Simulation summary

Within r2SCAN, Sc2AuZn3 (Pmm2) is found to have a σ_abs/V for a small spherical nanoparticle in water at λ = 400–700 nm of 24 μm²/μm³ and a σ_abs/V for a small spherical nanoparticle in water at λ = 700–1350 nm of 6.0 μm²/μm³.
Within r²SCAN+rVV10, GeTeSe (Immm) is found to have a σ_abs/V for a small spherical nanoparticle in water at λ = 400–700 nm of 7.3 μm²/μm³ and a σ_abs/V for a small spherical nanoparticle in water at λ = 700–1350 nm of 6.3 μm²/μm³.
Within r2SCAN, Y4RuCd (F-43m) is found to have a σ_abs/V for a small spherical nanoparticle in water at λ = 400–700 nm of 15 μm²/μm³ and a σ_abs/V for a small spherical nanoparticle in water at λ = 700–1350 nm of 5.4 μm²/μm³.
VWMo (Amm2) was studied in r2SCAN, where its σ_abs/V for a small spherical nanoparticle in water at λ = 400–700 nm equals 11 μm²/μm³ and its σ_abs/V for a small spherical nanoparticle in water at λ = 700–1350 nm equals 3.9 μm²/μm³.
Ca2LaZn6 (P6/mmm) was studied in r2SCAN, where its σ_abs/V for a small spherical nanoparticle in water at λ = 400–700 nm equals 34 μm²/μm³ and its σ_abs/V for a small spherical nanoparticle in water at λ = 700–1350 nm equals 3.5 μm²/μm³.
Within r2SCAN, Mn2FeSi (Pmmm) is found to have a σ_abs/V for a small spherical nanoparticle in water at λ = 400–700 nm of 13 μm²/μm³ and a σ_abs/V for a small spherical nanoparticle in water at λ = 700–1350 nm of 3.8 μm²/μm³.
Ti3Ir2In3 (P-62m) was studied in r2SCAN, where its σ_abs/V for a small spherical nanoparticle in water at λ = 400–700 nm equals 12 μm²/μm³ and its σ_abs/V for a small spherical nanoparticle in water at λ = 700–1350 nm equals 3.1 μm²/μm³.
Ta6CN (P-31c) was studied in r2SCAN, where its σ_abs/V for a small spherical nanoparticle in water at λ = 400–700 nm equals 11 μm²/μm³ and its σ_abs/V for a small spherical nanoparticle in water at λ = 700–1350 nm equals 4.6 μm²/μm³.
Within r2SCAN, ScPtAlSi (C2/m) is found to have a σ_abs/V for a small spherical nanoparticle in water at λ = 400–700 nm of 13 μm²/μm³ and a σ_abs/V for a small spherical nanoparticle in water at λ = 700–1350 nm of 4.0 μm²/μm³.
SrZn3Sn3 (R-3m) was studied in r2SCAN, where its σ_abs/V for a small spherical nanoparticle in water at λ = 400–700 nm equals 10 μm²/μm³ and its σ_abs/V for a small spherical nanoparticle in water at λ = 700–1350 nm equals 3.4 μm²/μm³.
Within r2SCAN, Sr2CaAu2 (P4/mbm) is found to have a σ_abs/V for a small spherical nanoparticle in water at λ = 400–700 nm of 53 μm²/μm³ and a σ_abs/V for a small spherical nanoparticle in water at λ = 700–1350 nm of 5.4 μm²/μm³.
Tb4Ni13C4 (Cmmm) was studied in r2SCAN, where its σ_abs/V for a small spherical nanoparticle in water at λ = 400–700 nm equals 17 μm²/μm³ and its σ_abs/V for a small spherical nanoparticle in water at λ = 700–1350 nm equals 5.7 μm²/μm³.